Compound & Case & lab value & Functional & Surface energy per unit area [J/m²] \\
\hline
fcc Ni(111) slab & 5.9 Å slab & Ni (fcc, Fm-3m): mean surface energy 1.8 J/m² & MEAM (force field) & 1.6 \\